Simulation summary

According to ωB97X-D3(BJ), gaseous BCl3⁻ (doublet, anion of: boron trichloride) has a r(B-Cl) (center to ligand) of 1.849 Å and a ∠Cl–B–Cl of 112 deg.